Task: estimate the evGW0@r2SCAN result for cubic perovskite CsCdF3 (Pm-3m).
Answer: calculated band gap 6.73 eV

Q: What does OFR2 give for NbS3Se5W3 (P3m1, no. 156)?
A: The calculated band gap is 0.00 eV.